At the r2SCAN+rVV10 level, the reaction O-H* + O-TiBr3* → (O)2TiBr2* + HBr (later ligand exchange; following O-H* + TiBr4 → O-TiBr3* + HBr; the grafted Ti is bonded to one O and one OH of the surface) on OH-terminated amorphous SiO2 (4.1 OH/nm²) (1.45 nm² surface cell) (remark: this method missed its lab check on barriers; one patch of a glass that a learned potential made) shows an activation energy of 0.59 eV and a reverse barrier from the adsorbed products of 0.38 eV. At the DFT (r2SCAN) level, a substitutional sodium impurity at the aluminum site (NaAl) in corundum (Al2O3) (q = -2, point group C3) shows a mean separation of the defect's sodium atom from 3 neighbouring oxygen atoms of 2.028 Å and a net μ_spin of 0 Bohr magnetons. At the rev-vdW-DF2 level, an ordered monolayer of the phosphonic acid C18H39O3P (R-PO(OH)2 → RPO3H* + H*, R = octadecyl, H* on a surface anion) on clean AlN(10-10) surface (2-molecule cell, 2.59 molecules/nm²) (remark: this kind of calculation missed its lab check; such tilts were far too large; protons moved, so the layer isn't quite the equation's product) shows an average tail tilt angle from the surface normal of 62.5 deg. At the hybrid DFT (HSE06) level, H_i near the a-Y2O3/a-SiO2 interface (1.3 Å from interface 1 in a-SiO2, bonded to 1 O for q = +1 and to 1 Si for q = -1) (remark: one site in one model; includes a wider rearrangement of the stack; not converged with the cell's size; this method missed its lab check) shows a thermodynamic transition level ε(+1/-1) relative to the valence band maximum of amorphous Y2O3 of 3.16 eV, a trap level (+1/-1) below EC of a-Y2O3 of 1.99 eV, a thermodynamic transition level ε(+1/-1) relative to the valence band maximum of amorphous SiO2 of 4.58 eV and a trap level (+1/-1) below EC of a-SiO2 of 2.89 eV. According to RPBE, N interstitial transport along the (111) twin in MnP-structured NiSi (remark: not checked against measurements) has a point-defect segregation energy from bulk NiSi (negative if exothermic) of -0.95 eV. According to HSE06 on r2SCAN geometries, an O atom (bonded to 3 Ga at 1.85 to 1.99 Å) in amorphous In-Ga-Zn-O (In:Ga:Zn = 3:1:1) (quenched, defect-free, sample ID 7) (remark: such values missed their lab check; a learned potential made the glass) has a ¹⁷O quadrupole coupling constant (C_Q) of 5.26 MHz. According to LC-ωPBE-D3(BJ)/SMD//B3LYP-D4, the aqueous Ge–O bond-breaking reaction between H2O and Ge(OH)3-OSiH3 (a molecular model of the oxide of SiGe) (associative reaction in pure water with 4 more waters included explicitly) (remark: this method missed its lab check) has an activation free energy at 25 °C (largest rise from the reactants or any earlier minimum) of 56.7 kJ mol⁻¹ and a base-10 logarithm of the per-bond Eyring rate (s⁻¹) in neat water at 25 °C of 2.9. At the r2SCAN+rVV10//rev-vdW-DF2 level, the Langmuir–Hinshelwood step Rh(CH2CHCH2)(CO)2* + O* → Rh(CH2CHCH)(CO)2* + OH* on the (211) surface of Rh precovered with 7.5 O per nm² (surface cell area 1.07 nm²) (remark: the same calculation in rev-vdW-DF2 missed its lab check on clean surfaces' barriers; the layer rearranges into a higher form than its reference, and a lower one may exist; the slab's lower magnetic state isn't used) shows an activation energy relative to the separately adsorbed reactants of 1.15 eV.